Task: estimate the RPBE + transition-state theory with r2SCAN vibrations result for adsorbed atomic W on the Si-terminated surface of (101)-oriented C11b WSi<sub>2</sub> (ideal cut, lowest-energy termination) (remark: the same calculation in r2SCAN missed its lab check on pure metals' adatoms; a lower path may exist; uses lower magnetic states in which it wasn't relaxed; this ideal face wouldn't be stable in equilibrium; may not be converged with the cell's size).
Answer: log10 of the surface mass-transport diffusivity δD in cm³/s at 100 °C (across [010], stoichiometric crystal) -61.7, log10 of the surface mass-transport diffusivity δD in cm³/s at 300 °C (across [010], stoichiometric crystal) -43.1 and log10 of the surface mass-transport diffusivity δD in cm³/s at 400 °C (across [010], stoichiometric crystal) -37.9

Task: estimate the RPBE + transition-state theory with r2SCAN vibrations result for adsorbed atomic Mo on the Si-terminated surface of (112)-oriented C11b MoSi<sub>2</sub> (top atoms shifted to the lowest form found in the cut's own cell) (remark: the same calculation in r2SCAN missed its lab check on pure metals' adatoms; a lower path may exist; may depend on the cell's size; uses lower magnetic states in which it wasn't relaxed; this form of the face wouldn't be stable in equilibrium; may not be converged with the cell's size).
Answer: log10 of the surface mass-transport diffusivity δD in cm³/s at 100 °C (along [11-1], stoichiometric crystal) -54.1, log10 of the surface mass-transport diffusivity δD in cm³/s at 300 °C (along [11-1], stoichiometric crystal) -38.1 and log10 of the surface mass-transport diffusivity δD in cm³/s at 400 °C (along [11-1], stoichiometric crystal) -33.7